- ordered Si3.5Ge1.5C2 (space group R3m), pressurized to 6 GPa: LDA DOS within ~0.4 eV of EF 0.232 states/eV per atom
- SiAl5 (space group C2/m): PBEsol density 2.858 g/cm3, avg. NN distance rNN 2.780 Å, a-axis lattice constant 12.07 Å, lattice parameter β (conventional cell) 103.7 deg, ⟨dNN⟩ (Si site, 12-fold coordination) 2.800 Å
- Pb3S2Te (space group I4/mmm), -0.5% uniaxial strain along [001]: HSEsol calculated band-gap energy 0.3 eV
- TaP (space group P-6m2): PBEsol ΔEf -1.0 eV atom⁻¹
- RbOH (space group P21/m), (010) biaxial strain, ε∥ = +1.5%, ε⊥ = 0: LDA hole conductivity effective mass (directional harmonic mean) 1.701 m₀, elastic strain energy 1.004 meV/atom, avg. in-plane stress (+ = tension) 0.982 GPa
- CrMnTe2 (space group R3m): PET-OMat-S (machine-learned potential) ΔEf 0.0 eV atom⁻¹
- ordered Hf0.5Zr0.5S2 (space group P-3m1): LDA calculated minimum direct band gap 1.294 eV
- ordered AlP0.75As0.25 (space group Amm2), +2.4% [010] uniaxial strain, lateral dimensions fixed: rSCAN hole conductivity effective mass (directional harmonic mean) 0.335 m₀, elastic strain energy 5.953 meV/atom, uniaxial stress (+ tensile, − compressive) 3.717 GPa
- TiTaCSi (space group R3m): vdW-DF DOS within ~0.2 eV of EF 0.609 states/eV per atom, ⟨vF⟩ 4.259 10⁵ m/s
- GeSSe, ultrathin sheet, biaxially strained in plane by +1%: PBE (remark: doubtful) ionization energy 6.2 eV
- Pb2SnZrS2O4 (space group I4/m): LDA electron effective mass 0.19 m₀
- SrO2 (space group I4/mmm): r2SCAN calculated band-gap energy 3.5 eV